First-principles data

1. a-InGaZnO<sub>4</sub>, H atom (of a hydroxyl; nearest O at 0.969 and 2.14 Å; its O has Ga at 1.98 Å (which has 5 O), In at 2.20 Å (6 O), Zn at 2.30 Å (5 O)) at interstitial H (charge +1; as a hydroxyl; nearest metals Zn at 2.5 Å, Ga at 2.5 Å, In at 2.6 Å, Zn at 2.6 Å and In at 2.9 Å): LAK on r2SCAN geometries (remark: such values missed their lab check, which had only other elements; a learned potential made the glass; includes a lasting rearrangement of the glass) quadrupole coupling C_Q of ²H 0.288 MHz, field-gradient asymmetry η 0.03
2. amorphous InGaZnO_x (In/Ga/Zn molar ratio 1/3/6), H atom (of a hydroxyl; nearest O at 0.989 and 1.62 Å; its O has Zn at 1.99 Å (which has 5 O), Zn at 2.00 Å (5 O), Ga at 2.21 Å (5 O)) at interstitial H (charge -1; as a hydroxyl; nearest metals Zn at 2.4 Å, Zn at 2.4 Å, Zn at 2.6 Å, Ga at 2.7 Å and Ga at 2.8 Å): DFT (r2SCAN) (remark: such values missed their lab check, which had only other elements; a learned potential made the glass; metals trap two of the electrons, and in HSE06 such forms are almost never as stable as charge +1; includes a lasting rearrangement of the glass) quadrupole coupling C_Q of ²H 0.212 MHz, field-gradient asymmetry η 0.06
3. a-In<sub>2</sub>O<sub>3</sub>, H atom (of a hydroxyl; nearest O at 0.973 and 2.15 Å; its O has In at 2.23 Å (which has 6 O), In at 2.26 Å (6 O), In at 2.29 Å (6 O)) at interstitial H (charge -1; as a hydroxyl; nearest metals In at 2.7 Å, In at 2.9 Å, In at 2.9 Å, In at 3.0 Å and In at 3.2 Å): HSE06 on r2SCAN geometries (remark: such values missed their lab check, which had only other elements; a learned potential made the glass; the structure isn't a minimum in HSE06; it may ionize in a larger cell; metals trap two of the electrons, and in HSE06 such forms are almost never as stable as charge +1; includes a lasting rearrangement of the glass) quadrupole coupling C_Q of ²H 0.279 MHz, field-gradient asymmetry η 0.03
4. amorphous In-Ga-Zn oxide (In:Ga:Zn = 5:1:6), H atom (neighbours In at 1.85 Å (which has 4 O), Zn at 1.91 Å (4 O); nearest O at 2.56 and 2.57 Å) at interstitial H (charge -1; as H on metal; nearest metals In at 1.9 Å, Zn at 1.9 Å, Zn at 3.0 Å, In at 3.1 Å and In at 3.3 Å): DFT (r2SCAN) (remark: such values missed their lab check, which had only other elements; a learned potential made the glass; usually not the lowest form at this charge) quadrupole coupling C_Q of ²H 0.047 MHz, field-gradient asymmetry η 0.26
5. amorphous InGaZnO_x (In/Ga/Zn molar ratio 1/1/4), H atom (of a hydroxyl; nearest O at 1.003 and 1.73 Å; its O has Zn at 2.03 Å (which has 4 O), Zn at 2.05 Å (4 O), Zn at 2.10 Å (4 O)) at interstitial H (charge -1; as a hydroxyl; nearest metals Zn at 2.5 Å, Zn at 2.5 Å, Zn at 2.5 Å, Zn at 2.6 Å and Zn at 3.1 Å): LAK on r2SCAN geometries (remark: such values missed their lab check, which had only other elements; a learned potential made the glass; metals trap two of the electrons, and in HSE06 such forms are almost never as stable as charge +1) quadrupole coupling C_Q of ²H 0.185 MHz, field-gradient asymmetry η 0.03
6. amorphous In-Ga-Zn oxide (In:Ga:Zn = 2:1:3), H atom (of a hydroxyl; nearest O at 0.970 and 1.98 Å; its O has Zn at 1.89 Å (which has 4 O), Zn at 2.04 Å (5 O), In at 2.30 Å (6 O)) at interstitial H (charge +1; as a hydroxyl; nearest metals Zn at 2.3 Å, Zn at 2.4 Å, Ga at 2.5 Å, In at 2.9 Å and In at 2.9 Å): LAK on r2SCAN geometries (remark: such values missed their lab check, which had only other elements; a learned potential made the glass) quadrupole coupling C_Q of ²H 0.281 MHz, field-gradient asymmetry η 0.03
7. amorphous In-Ga-Zn oxide (In:Ga:Zn = 3:1:2), H atom (neighbours In at 1.78 Å (which has 5 O), Zn at 1.82 Å (4 O); nearest O at 2.46 and 2.46 Å) at interstitial H (charge -1; as H on metal; nearest metals In at 1.8 Å, Zn at 1.8 Å, In at 2.8 Å, Zn at 2.8 Å and Zn at 3.0 Å): HSE06 on r2SCAN geometries (remark: such values missed their lab check, which had only other elements; a learned potential made the glass; usually not the lowest form at this charge; includes a lasting rearrangement of the glass) quadrupole coupling C_Q of ²H 0.063 MHz, field-gradient asymmetry η 0.24
8. amorphous In-Ga oxide (In:Ga = 1:5), H atom (neighbours Ga at 1.69 Å (which has 4 O), In at 1.98 Å (5 O); nearest O at 2.54 and 2.57 Å) at an O vacancy holding one H (charge +1; as H on metal; the missing O was bonded to 1 In and 3 Ga; nearest metals Ga at 2.0 Å, In at 2.3 Å, Ga at 2.4 Å, Ga at 2.9 Å and In at 3.6 Å): DFT (r2SCAN) (remark: such values missed their lab check, which had only other elements; a learned potential made the glass) quadrupole coupling C_Q of ²H 0.078 MHz, field-gradient asymmetry η 0.03
9. In-Zn-O in the amorphous phase (In:Zn at. ratio 1:3), H atom (of a hydroxyl; nearest O at 1.007 and 1.59 Å; its O has Zn at 1.96 Å (which has 4 O), Zn at 2.06 Å (4 O), In at 2.27 Å (6 O)) at interstitial H (charge -1; as a hydroxyl; nearest metals In at 2.3 Å, Zn at 2.4 Å, Zn at 2.6 Å, In at 2.7 Å and Zn at 2.7 Å): DFT (r2SCAN) (remark: such values missed their lab check, which had only other elements; a learned potential made the glass; it may ionize in a larger cell; metals trap two of the electrons, and in HSE06 such forms are almost never as stable as charge +1) quadrupole coupling C_Q of ²H 0.176 MHz, field-gradient asymmetry η 0.06
10. amorphous InGaZnO_x (In/Ga/Zn molar ratio 4/1/1), H atom (neighbours In at 1.86 Å (which has 4 O), In at 1.90 Å (5 O); nearest O at 2.69 and 2.78 Å) at an O vacancy holding one H (charge +1; as H on metal; the missing O was bonded to 2 In and 1 Ga; nearest metals In at 2.0 Å, In at 2.2 Å, Ga at 2.9 Å, In at 3.3 Å and In at 3.9 Å): HSE06 on r2SCAN geometries (remark: such values missed their lab check, which had only other elements; a learned potential made the glass; includes a lasting rearrangement of the glass) quadrupole coupling C_Q of ²H 0.080 MHz, field-gradient asymmetry η 0.02
11. amorphous InGaZnO_x (In/Ga/Zn molar ratio 1/3/2), H atom (neighbours In at 1.69 Å (which has 4 O), Ga at 2.15 Å (4 O), In at 2.20 Å (4 O); nearest O at 2.37 and 2.48 Å; H at 2.20 Å) at an O vacancy holding two H (charge 0; as two H on metals; the missing O was bonded to 2 In and 1 Ga; nearest metals In at 1.8 Å, Ga at 1.8 Å, In at 2.3 Å, Ga at 3.1 Å and Ga at 3.2 Å): DFT (r2SCAN) (remark: such values missed their lab check, which had only other elements; a learned potential made the glass) quadrupole coupling C_Q of ²H 0.076 MHz, field-gradient asymmetry η 0.13
12. amorphous InGaZnO_x (In/Ga/Zn molar ratio 4/2/3), H atom (neighbours Ga at 1.56 Å (which has 3 O); nearest O at 2.92 and 2.95 Å) at an O vacancy holding one H (charge +1; as H on metal; the missing O was bonded to 1 In, 1 Ga and 1 Zn; nearest metals Ga at 1.9 Å, Zn at 2.3 Å, In at 2.6 Å, Zn at 3.0 Å and In at 3.5 Å): DFT (r2SCAN) (remark: such values missed their lab check, which had only other elements; a learned potential made the glass) quadrupole coupling C_Q of ²H 0.075 MHz, field-gradient asymmetry η 0.09
13. amorphous InGaZnO_x (In/Ga/Zn molar ratio 5/1/3), H atom (neighbours Zn at 1.68 Å (which has 4 O), Zn at 1.76 Å (4 O), Zn at 1.94 Å (4 O); nearest O at 2.44 and 2.50 Å) at interstitial H (charge -1; as H on metal; nearest metals Zn at 1.7 Å, Zn at 1.8 Å, Zn at 1.9 Å, In at 3.3 Å and In at 3.3 Å): DFT (r2SCAN) (remark: such values missed their lab check, which had only other elements; a learned potential made the glass; usually not the lowest form at this charge) quadrupole coupling C_Q of ²H -0.036 MHz, field-gradient asymmetry η 0.64
14. In-Ga-O in the amorphous phase (In:Ga at. ratio 3:1), H atom (of a hydroxyl; nearest O at 1.003 and 1.65 Å; its O has In at 2.25 Å (which has 6 O), Ga at 2.28 Å (5 O), In at 2.29 Å (4 O)) at interstitial H (charge -1; as a hydroxyl; nearest metals In at 2.6 Å, In at 2.6 Å, In at 2.7 Å, Ga at 2.8 Å and Ga at 2.9 Å): HSE06 on r2SCAN geometries (remark: such values missed their lab check, which had only other elements; a learned potential made the glass; it may ionize in a larger cell; metals trap two of the electrons, and in HSE06 such forms are almost never as stable as charge +1) quadrupole coupling C_Q of ²H 0.186 MHz, field-gradient asymmetry η 0.06
15. amorphous InGaZnO_x (In/Ga/Zn molar ratio 2/2/1), H atom (of a hydroxyl; nearest O at 0.973 and 2.33 Å; its O has Ga at 2.08 Å (which has 5 O), In at 2.23 Å (6 O), In at 2.33 Å (5 O)) at interstitial H (charge +1; as a hydroxyl; nearest metals Ga at 2.5 Å, In at 2.7 Å, Ga at 2.8 Å, Zn at 2.8 Å and In at 2.9 Å): DFT (r2SCAN) (remark: such values missed their lab check, which had only other elements; a learned potential made the glass) quadrupole coupling C_Q of ²H 0.272 MHz, field-gradient asymmetry η 0.03
16. In-Zn-O in the amorphous phase (In:Zn at. ratio 2:1), H atom (neighbours In at 1.92 Å (which has 4 O), In at 2.02 Å (4 O); nearest O at 2.67 and 2.75 Å) at an O vacancy holding one H (charge -1; as H on metal; the missing O was bonded to 3 In; nearest metals In at 2.0 Å, In at 2.0 Å, In at 2.2 Å, In at 3.3 Å and In at 3.8 Å): HSE06 on r2SCAN geometries (remark: such values missed their lab check, which had only other elements; a learned potential made the glass; the structure isn't a minimum in HSE06; it may ionize in a larger cell; metals trap two of the electrons, and in HSE06 such forms are almost never as stable as charge +1; includes a lasting rearrangement of the glass) quadrupole coupling C_Q of ²H 0.058 MHz, field-gradient asymmetry η 0.11
17. amorphous InGaZnO_x (In/Ga/Zn molar ratio 2/1/2), H atom (of a hydroxyl; nearest O at 0.968 and 2.36 Å; its O has Zn at 1.96 Å (which has 4 O), Zn at 2.28 Å (5 O), In at 2.53 Å (6 O)) at interstitial H (charge -1; as a hydroxyl; nearest metals Zn at 2.5 Å, In at 2.6 Å, Ga at 2.6 Å, Zn at 2.6 Å and Zn at 2.7 Å): LAK on r2SCAN geometries (remark: such values missed their lab check, which had only other elements; a learned potential made the glass; it may ionize in a larger cell; metals trap two of the electrons, and in HSE06 such forms are almost never as stable as charge +1) quadrupole coupling C_Q of ²H 0.293 MHz, field-gradient asymmetry η 0.03
18. amorphous InGaZnO_x (In/Ga/Zn molar ratio 1/4/1), H atom (of a hydroxyl; nearest O at 1.020 and 1.55 Å; its O has Ga at 1.85 Å (which has 4 O), In at 2.11 Å (5 O)) at interstitial H (charge +1; as a hydroxyl; nearest metals In at 2.4 Å, Ga at 2.5 Å, Ga at 2.6 Å, Ga at 2.8 Å and Ga at 3.0 Å): HSE06 on r2SCAN geometries (remark: such values missed their lab check, which had only other elements; a learned potential made the glass) quadrupole coupling C_Q of ²H 0.150 MHz, field-gradient asymmetry η 0.16
19. In-Zn-O in the amorphous phase (In:Zn at. ratio 1:1), H atom (neighbours Zn at 1.63 Å (which has 3 O), Zn at 1.76 Å (3 O); nearest O at 2.66 and 2.71 Å) at an O vacancy holding one H (charge +1; as H on metal; the missing O was bonded to 1 In and 3 Zn; nearest metals Zn at 1.9 Å, Zn at 2.0 Å, Zn at 2.1 Å, Zn at 2.7 Å and In at 3.0 Å): DFT (r2SCAN) (remark: such values missed their lab check, which had only other elements; a learned potential made the glass; includes a lasting rearrangement of the glass) quadrupole coupling C_Q of ²H 0.071 MHz, field-gradient asymmetry η 0.23
20. amorphous In-Ga-Zn oxide (In:Ga:Zn = 10:1:1), H atom (of a hydroxyl; nearest O at 1.033 and 1.49 Å; its O has Ga at 1.99 Å (which has 5 O), In at 2.23 Å (4 O), In at 2.33 Å (6 O)) at an O vacancy holding two H (charge +2; as one H on metal and a hydroxyl; the missing O was bonded to 3 In and 1 Zn; nearest metals In at 1.9 Å, In at 2.3 Å, Zn at 2.6 Å, In at 2.8 Å and In at 3.4 Å): DFT (r2SCAN) (remark: such values missed their lab check, which had only other elements; a learned potential made the glass) quadrupole coupling C_Q of ²H 0.127 MHz, field-gradient asymmetry η 0.04
21. amorphous In-Ga-Zn oxide (In:Ga:Zn = 1:2:1), H atom (of a hydroxyl; nearest O at 0.978 and 1.95 Å; its O has Zn at 2.02 Å (which has 5 O), Zn at 2.19 Å (4 O), In at 2.21 Å (5 O)) at interstitial H (charge +1; as a hydroxyl; nearest metals Zn at 2.3 Å, Ga at 2.5 Å, In at 2.7 Å, Zn at 2.8 Å and Ga at 3.0 Å): LAK on r2SCAN geometries (remark: such values missed their lab check, which had only other elements; a learned potential made the glass; includes a lasting rearrangement of the glass) quadrupole coupling C_Q of ²H 0.251 MHz, field-gradient asymmetry η 0.05
22. In-Ga-O in the amorphous phase (In:Ga at. ratio 1:1), H atom (of a hydroxyl; nearest O at 1.038 and 1.46 Å; its O has Ga at 1.86 Å (which has 4 O), In at 2.14 Å (5 O)) at interstitial H (charge +1; as a hydroxyl; nearest metals Ga at 2.4 Å, In at 2.7 Å, Ga at 2.8 Å, In at 2.9 Å and In at 3.1 Å): DFT (r2SCAN) (remark: such values missed their lab check, which had only other elements; a learned potential made the glass; includes a lasting rearrangement of the glass) quadrupole coupling C_Q of ²H 0.123 MHz, field-gradient asymmetry η 0.15
23. a-Ga<sub>2</sub>O<sub>3</sub>, H atom (of a hydroxyl; nearest O at 0.980 and 1.76 Å; its O has Ga at 1.89 Å (which has 5 O), Ga at 1.96 Å (5 O)) at interstitial H (charge -1; as a hydroxyl; nearest metals Ga at 2.4 Å, Ga at 2.4 Å, Ga at 2.5 Å, Ga at 2.8 Å and Ga at 3.2 Å): HSE06 on r2SCAN geometries (remark: such values missed their lab check, which had only other elements; a learned potential made the glass; metals trap two of the electrons, and in HSE06 such forms are almost never as stable as charge +1; includes a lasting rearrangement of the glass) quadrupole coupling C_Q of ²H 0.241 MHz, field-gradient asymmetry η 0.09
24. amorphous Ga-Zn oxide (Ga:Zn = 1:5), H atom (of a hydroxyl; nearest O at 1.003 and 1.71 Å; its O has Zn at 1.94 Å (which has 4 O), Zn at 2.05 Å (4 O), Zn at 2.07 Å (4 O)) at interstitial H (charge +1; as a hydroxyl; nearest metals Zn at 2.4 Å, Zn at 2.4 Å, Zn at 2.6 Å, Zn at 2.8 Å and Zn at 2.8 Å): HSE06 on r2SCAN geometries (remark: such values missed their lab check, which had only other elements; a learned potential made the glass; includes a lasting rearrangement of the glass) quadrupole coupling C_Q of ²H 0.187 MHz, field-gradient asymmetry η 0.06
25. amorphous In-Zn oxide (In:Zn = 1:5), H atom (neighbours In at 1.74 Å (which has 4 O), In at 2.35 Å (4 O); nearest O at 2.85 and 2.97 Å) at an O vacancy holding two H (charge 0; as two H on metals; the missing O was bonded to 3 In; nearest metals In at 2.0 Å, In at 2.3 Å, In at 2.8 Å, Zn at 3.5 Å and Zn at 3.6 Å): DFT (r2SCAN) (remark: such values missed their lab check, which had only other elements; a learned potential made the glass) quadrupole coupling C_Q of ²H 0.064 MHz, field-gradient asymmetry η 0.12
26. amorphous In-Ga-Zn oxide (In:Ga:Zn = 2:1:1), H atom (of a hydroxyl; nearest O at 0.968 and 2.55 Å; its O has In at 2.24 Å (which has 5 O), In at 2.35 Å (6 O), In at 2.48 Å (4 O)) at interstitial H (charge -1; as a hydroxyl; nearest metals In at 2.7 Å, In at 2.8 Å, In at 2.9 Å, Ga at 2.9 Å and Ga at 2.9 Å): HSE06 on r2SCAN geometries (remark: such values missed their lab check, which had only other elements; a learned potential made the glass; metals trap two of the electrons, and in HSE06 such forms are almost never as stable as charge +1; includes a lasting rearrangement of the glass) quadrupole coupling C_Q of ²H 0.301 MHz, field-gradient asymmetry η 0.05
27. amorphous InGaZnO_x (In/Ga/Zn molar ratio 2/3/1), H atom (of a hydroxyl; nearest O at 0.971 and 2.07 Å; its O has Ga at 1.88 Å (which has 5 O), In at 2.21 Å (6 O)) at interstitial H (charge +1; as a hydroxyl; nearest metals Ga at 2.4 Å, In at 2.4 Å, Zn at 2.5 Å, Ga at 2.6 Å and Ga at 2.9 Å): LAK on r2SCAN geometries (remark: such values missed their lab check, which had only other elements; a learned potential made the glass) quadrupole coupling C_Q of ²H 0.276 MHz, field-gradient asymmetry η 0.07
28. amorphous InGaZnO_x (In/Ga/Zn molar ratio 1/1/2), H atom (neighbours Zn at 1.64 Å (which has 3 O), Ga at 2.02 Å (4 O); nearest O at 2.39 and 2.65 Å) at an O vacancy holding one H (charge -1; as H on metal; the missing O was bonded to 1 In, 1 Ga and 2 Zn; nearest metals In at 1.7 Å, In at 2.1 Å, Zn at 2.2 Å, Ga at 2.7 Å and Zn at 3.2 Å): DFT (r2SCAN) (remark: such values missed their lab check, which had only other elements; a learned potential made the glass; metals trap two of the electrons, and in HSE06 such forms are almost never as stable as charge +1; includes a lasting rearrangement of the glass) quadrupole coupling C_Q of ²H 0.057 MHz, field-gradient asymmetry η 0.23